low-density a-InGaZnO4 model with ρ = 4.75 g·cm⁻³, O atom (of a hydroxyl; neighbours In at 2.18 Å (which has 5 O), In at 2.20 Å (6 O); H at 0.970 Å; 0.97 Å from the defect) at interstitial H (charge +1; as a hydroxyl; nearest metals In at 2.6 Å, In at 2.6 Å, Ga at 2.8 Å, Zn at 3.4 Å and In at 3.5 Å) | LAK on r2SCAN geometries (remark: such values missed their lab check; a learned potential made the glass) | C_Q(¹⁷O) -6.78 MHz | η (EFG) 0.36